First-principles data

compound	space group	case	theory	remark	result
HZO	Pc	vacancy-hydrogen pair (V_O–H_i), O site, CN = 2 Hf + 1 Zr, ⟨d⟩ = 2.11 Å, M = 0 μB (q = +3) and 1 μB (q = +2)	hybrid DFT (HSE06)	one charge is never the lowest (negative U); the pair isn't bound at some charges; the host also self-traps holes; such barriers missed their lab check, and real ones can be far lower	classical hole capture barrier at charge +2 from the configuration coordinate diagram 1.66 eV; nonradiative hole capture barrier in the Marcus approximation, charge state +2 before capture 1.38 eV
4H-silicon carbide	P6_3mc	magnesium-carbon pair (Mg_Si–C_i), quasi-cubic (k) Si site, total magnetic moment 1 μB for q = +1 and 0 μB for q = 0, metastable configuration for q = +1	HISS	from an extrapolated curve; such barriers missed their lab check, and real ones can be far lower	classical hole capture barrier at charge 0 from the configuration coordinate diagram 0.00 eV
sapphire (aluminum oxide)	-	copper substituting for aluminum (CuAl), μ_tot(q = 0) = 2 μB, μ_tot(q = -1) = 1 μB	DD-r2SCAN	such barriers missed their lab check, and real ones can be far lower	classical hole capture barrier at charge -1 from the configuration coordinate diagram 1.07 eV; nonradiative hole capture barrier in the Marcus approximation, charge state -1 before capture 0.84 eV
cubic yttria	-	antimony substituting for yttrium (SbY), 6-fold O-coordinated Y site, mean distance 2.28 Å, total magnetic moment 0 μB for q = +2 and 1 μB for q = +1	DD-r2SCAN	one charge is never the lowest (negative U); the host also self-traps holes; such barriers missed their lab check, and real ones can be far lower	classical hole capture barrier at charge +1 from the configuration coordinate diagram 0.97 eV; nonradiative hole capture barrier in the Marcus approximation, charge state +1 before capture 1.23 eV
anatase TiO2	I41/amd	Mg on Ti's site, net spin 1 μB at charge -1 and 0 μB at charge -2	DFT (r2SCAN)	one charge is never the lowest (negative U); the host also self-traps holes; from an extrapolated curve; such barriers missed their lab check, and real ones can be far lower	classical hole capture barrier at charge -2 from the configuration coordinate diagram 0.13 eV; nonradiative hole capture barrier in the Marcus approximation, charge state -2 before capture 0.16 eV
β-silicon nitride	-	aluminum-oxygen pair (AlSi–ON), 3-fold Si-coordinated N site, mean distance 1.73 Å, total magnetic moment 1 μB for q = -1 and 0 μB for q = -2	DFT (r2SCAN)	one charge is never the lowest (negative U); the pair isn't bound at some charges; such barriers missed their lab check, and real ones can be far lower	ΔEb for electron capture, q = -1 (classical, from potential energy curves along the configuration coordinate) 0.00 eV; non-radiative electron-capture barrier by Marcus theory, starting from charge state -1 0.00 eV; nonradiative hole capture barrier in the Marcus approximation, charge state -2 before capture 1.09 eV
β-Ga2O3	C2/m	interstitial H next to interstitial O, net spin 1 μB at charge +2 and 0 μB at charge +1	HISS	the pair isn't bound at some charges; such barriers missed their lab check, and real ones can be far lower	ΔEb for electron capture, q = +2 (classical, from potential energy curves along the configuration coordinate) 0.59 eV; non-radiative electron-capture barrier by Marcus theory, starting from charge state +2 0.69 eV
monoclinic hafnia	P2_1/c	carbon-tin pair (CO–SnHf), at the O site with 3 Hf neighbors (average distance 2.08 Å), spin moment 2 μB in the 0 charge state and 1 μB in the -1 charge state, with the -1 charge state in a metastable structure	DD-r2SCAN	one charge is never the lowest (negative U); the spin is unsure; such barriers missed their lab check, and real ones can be far lower	ΔEb for electron capture, q = 0 (classical, from potential energy curves along the configuration coordinate) 0.75 eV; non-radiative electron-capture barrier by Marcus theory, starting from charge state 0 0.76 eV
cubic indium(III) oxide	-	nitrogen-vacancy pair (NO–VIn), 6-fold O-coordinated In site, mean distance 2.19 Å, total magnetic moment 0 μB for q = +2 and 1 μB for q = +1	HISS	it has rearranged away from the named sites; one charge is never the lowest (negative U); such barriers missed their lab check, and real ones can be far lower	ΔEb for electron capture, q = +2 (classical, from potential energy curves along the configuration coordinate) 0.14 eV
silicon-I	-	aluminum-oxygen pair (Al_Si–O_i), μ_tot(q = 0) = 1 μB, μ_tot(q = -1) = 0 μB	HISS	one charge is never the lowest (negative U); from an extrapolated curve; such barriers missed their lab check, and real ones can be far lower	ΔEb for electron capture, q = 0 (classical, from potential energy curves along the configuration coordinate) 0.42 eV; non-radiative electron-capture barrier by Marcus theory, starting from charge state 0 0.49 eV; classical hole capture barrier at charge -1 from the configuration coordinate diagram 0.01 eV; nonradiative hole capture barrier in the Marcus approximation, charge state -1 before capture 0.00 eV
hexagonal lanthana	-	cobalt substituting for lanthanum (CoLa), N↑ − N↓ equivalent to 3 μB at q = -1 and 2 μB at q = -2, higher-lying local minimum at q = -1	DFT (r2SCAN)	it has rearranged away from the named sites; a real capture probably passes through an excited state; the host also self-traps holes; such barriers missed their lab check, and real ones can be far lower	classical hole capture barrier at charge -2 from the configuration coordinate diagram 0.72 eV; nonradiative hole capture barrier in the Marcus approximation, charge state -2 before capture 0.70 eV
Cu2O	Pn-3m	interstitial H, net spin 1 μB at charge 0 and 0 μB at charge -1, in a metastable form at charge -1	hybrid DFT (HSE06)	such barriers missed their lab check, and real ones can be far lower	ΔEb for electron capture, q = 0 (classical, from potential energy curves along the configuration coordinate) 0.07 eV; non-radiative electron-capture barrier by Marcus theory, starting from charge state 0 0.04 eV
rutile GeO2	P42/mnm	N on O's site, net spin 1 μB at charge 0 and 0 μB at charge -1	DFT (r2SCAN)	from an extrapolated curve; such barriers missed their lab check, and real ones can be far lower	classical hole capture barrier at charge -1 from the configuration coordinate diagram 0.03 eV
wurtzite zinc oxide	-	vacancy-vacancy pair (VO–VZn), μ_tot(q = +1) = 1 μB, μ_tot(q = 0) = 0 μB	hybrid DFT (HSE06)	such barriers missed their lab check, and real ones can be far lower	ΔEb for electron capture, q = +1 (classical, from potential energy curves along the configuration coordinate) 0.34 eV; non-radiative electron-capture barrier by Marcus theory, starting from charge state +1 0.69 eV; classical hole capture barrier at charge 0 from the configuration coordinate diagram 0.01 eV; nonradiative hole capture barrier in the Marcus approximation, charge state 0 before capture 0.02 eV
diamond-cubic Ge	Fd-3m	Al on Ge's site next to N on Ge's site, net spin 0 μB at charge 0 and 1 μB at charge -1	DD-r2SCAN	one charge is never the lowest (negative U); such barriers missed their lab check, and real ones can be far lower	classical hole capture barrier at charge -1 from the configuration coordinate diagram 0.00 eV
wurtzite AlN	P63mc	Zn on Al's site next to a vacancy of Al, net spin 2 μB at charge 0 and 3 μB at charge -1	hybrid DFT (HSE06)	the spin is unsure; may be a broken-symmetry spin state; such barriers missed their lab check, and real ones can be far lower	classical hole capture barrier at charge -1 from the configuration coordinate diagram 0.43 eV; nonradiative hole capture barrier in the Marcus approximation, charge state -1 before capture 0.53 eV